Calculated properties

Formula, Symmetry, Case, Method, Result
hafnium platinum sulfide HfPtS4, P-3m1, "+2% biaxial strain parallel to (0001), zero out-of-plane strain", optB88-vdW, E_strained − E_unstrained 10.32 meV per atom; ⟨σ_∥⟩ (tension positive) 3.809 GPa
ThTeF2, Pmmn, uniaxial strain ∥ [001]: -0.8%, Hartree-Fock, "E_strained − E_unstrained 0.427 meV per atom; uniaxial stress (+ tensile, − compressive) -0.815 GPa"
GaSiO3, P-31m, "[0001], [11-20] shear strain component = +1.5%", r2SCAN+D4, E_strained − E_unstrained 0.342 meV per atom; tangential stress 0.645 GPa
omega-phase Nb, -, uniaxial strain ∥ [1-100]: +3%, EAM (force field), "E_strained − E_unstrained 3.437 meV per atom; uniaxial stress (+ tensile, − compressive) 2.057 GPa"
lead cadmium selenide Pb6CdSe7, I4/mmm, "+1% biaxial strain parallel to (110), zero out-of-plane strain", DFT (PBEsol), E_strained − E_unstrained 2.396 meV per atom; ⟨σ_∥⟩ (tension positive) 1.348 GPa
chalcopyrite CuBS2, -, (110) plane strained biaxially by +1%, PET-OMat-S (machine-learned potential), E_strained − E_unstrained 2.017 meV per atom; ⟨σ_∥⟩ (tension positive) 2.283 GPa
dolomite CaMgC2O6, -, "ε = +1.5% along [0001], all other strain components zero", DFT-LDA, "E_strained − E_unstrained 0.850 meV per atom; uniaxial stress (+ tensile, − compressive) 1.749 GPa"
indium aluminum phosphide InAlP2, I-42d, (001) plane strained biaxially by +3%, PET-OMat-S (machine-learned potential), E_strained − E_unstrained 13.13 meV per atom; ⟨σ_∥⟩ (tension positive) 2.926 GPa
WMo2S2Se4, Cm, uniaxial strain ∥ [010]: +1.2%, rVV10, "E_strained − E_unstrained 1.453 meV per atom; uniaxial stress (+ tensile, − compressive) 1.879 GPa"
hafnium sulfide HfS, I41md, (001) plane strained biaxially by -1%, r2SCAN+SOC, E_strained − E_unstrained 3.558 meV per atom; ⟨σ_∥⟩ (tension positive) -3.390 GPa
Cs2Al2P2S, C2/m, "+2% biaxial strain parallel to (001), zero out-of-plane strain", DFT (r2SCAN), E_strained − E_unstrained 6.149 meV per atom; ⟨σ_∥⟩ (tension positive) 1.679 GPa
zinc-blende MgSe, -, (001) plane strained biaxially by -1.2%, WC, E_strained − E_unstrained 1.067 meV per atom; ⟨σ_∥⟩ (tension positive) -0.545 GPa
Si2GeSn, P3m1, (10-10) plane strained biaxially by -3%, PET-OMat-S (machine-learned potential), E_strained − E_unstrained 19.06 meV per atom; ⟨σ_∥⟩ (tension positive) -4.175 GPa
aluminum oxide Al2O3, R3m, (0001) plane strained biaxially by +1.5%, BLYP+D3(BJ), E_strained − E_unstrained 6.711 meV per atom; ⟨σ_∥⟩ (tension positive) 7.480 GPa
Ag4Au2TaNbS8, P-4m2, (001) plane strained biaxially by -2%, DFT (r2SCAN), E_strained − E_unstrained 4.307 meV per atom; ⟨σ_∥⟩ (tension positive) -1.322 GPa
lithium bismuth sulfide LiBiS2, R-3m, (0001) plane strained biaxially by -0.75%, SevenNet-0 (machine-learned potential), E_strained − E_unstrained 0.667 meV per atom; ⟨σ_∥⟩ (tension positive) -0.660 GPa